DFT results

HfZrO2Se2 in Pmm2, at 6 GPa by PBEsol => maximum first-shell bond length around hafnium 1.953 Å, ΔV/V -5.252 %
In2HfBr2I4 in C2/m, -3% biaxial strain in the (100) plane by HSE06 => maximum first-shell bond length around hafnium 2.840 Å, out-of-plane strain ε⊥ for the (100) orientation 2.923 %
Rb2Ag2HfTe4 in C2/m, +2% biaxial strain in the (001) plane by r2SCAN => maximum first-shell bond length around hafnium 2.980 Å, out-of-plane strain ε⊥ for the (001) orientation -1.498 %
HfMnAu6 in C2/m, +2.4% uniaxial strain along [010] by PBEsol => maximum first-shell bond length around hafnium 2.958 Å, mean transverse normal strain -0.971 %
HfZrMo4O16 in C2, -1% biaxial strain in the (001) plane by r2SCAN => maximum first-shell bond length around hafnium 2.258 Å, out-of-plane strain ε⊥ for the (001) orientation 0.754 %
Hf12Te3S in P1 by r2SCAN => maximum first-shell bond length around hafnium 3.581 Å
TiHf2TaSi4 in Pmmm, +0.75% uniaxial strain along [100] by r2SCAN => maximum first-shell bond length around hafnium 3.036 Å, mean transverse normal strain -0.217 %
HfZr2PdNi3Sb4 in Pm, -0.8% biaxial strain in the (001) plane by r2SCAN => maximum first-shell bond length around hafnium 3.330 Å, out-of-plane strain ε⊥ for the (001) orientation 0.711 %